Calculated properties

Calculations on the (11-20) surface of Ca2AgAuAs2 in P-6m2 (4.4 Å film) with MS0 (remark: doubtful: it includes the strain energy of another functional's geometry) yield a surface energy σ of 0.87 J m-2. With BEEF-vdW, we obtain for a (010)-oriented Y₆C₂N surface in C2/m (7.1 Å film) (remark: doubtful: it includes the strain energy of another functional's geometry) a surface energy σ of 1.31 J m-2. Calculations on the (11-20) surface of RhPd in P3m1 (9.5 Å film) with PET-OMat-S (machine-learned potential) yield a surface energy σ of 1.85 J m-2. With r2SCAN+D3(BJ)-ATM, we obtain for the (100) surface of Li4OBr2 in I4/mmm (5.8 Å film) a surface energy σ of 0.54 J m-2. With r2SCAN, we obtain for a (110)-oriented ZrRuNiIn surface in F-43m (4.5 Å film) a surface energy σ of 1.54 J m-2. With HSE06, we obtain for a (101)-oriented Rh₂PdZn₃ surface in P4/mmm (11.3 Å film) (remark: doubtful: it includes the strain energy of another functional's geometry) a surface energy σ of 1.88 J m-2. Calculations on the (11-20) surface of PdNiIn2Bi in P3m1 (6.7 Å film) with r2SCAN+rVV10 (remark: doubtful: it includes the strain energy of another functional's geometry) yield a surface energy σ of 0.91 J m-2. With HSE06, we obtain for a (010)-oriented IrTe₅ surface in C2/m (4.1 Å film) (remark: doubtful: it includes the strain energy of another functional's geometry) a surface energy σ of 0.30 J m-2. Calculations on a (001)-oriented VW surface in P4/nmm (12.2 Å film) with HSE06 (remark: doubtful: it includes the strain energy of another functional's geometry) yield a surface energy σ of 4.13 J m-2. With optB88-vdW, we obtain for the (11-20) surface of BaTlAs in P3m1 (6.9 Å film) (remark: doubtful: it includes the strain energy of another functional's geometry) a surface energy σ of 0.57 J m-2. Calculations on a (110)-oriented LaZnAl surface in C2/m (15.8 Å film) with MS1 (remark: doubtful: it includes the strain energy of another functional's geometry) yield a surface energy σ of 1.29 J m-2. Calculations on the (110) surface of Ta5Cu in C2/m (6.4 Å film) with PBEsol yield a surface energy σ of 2.86 J m-2. With r2SCAN+D3(BJ), we obtain for the (11-20) surface of Sr2RhGa in R3m (10.7 Å film) a surface energy σ of 0.82 J m-2. With SevenNet-l3i5 (machine-learned potential), we obtain for the (11-20) face of Fe (elemental iron) in P6/mmm (9.5 Å film) a surface energy σ of 1.54 J m-2. When Fe (phase not stated) is measured, the mean surface energy is 2.1 J/m² (generally measured just below melting point). With HSE06, we obtain for a (110)-oriented Y₂IrNi surface in Fm-3m (9.5 Å film) (remark: doubtful: it includes the strain energy of another functional's geometry) a surface energy σ of 1.25 J m-2. With r2SCAN+D3(BJ)-ATM, we obtain for a (010)-oriented CsZnInP₂ surface in C2/m (8.3 Å film) a surface energy σ of 0.58 J m-2.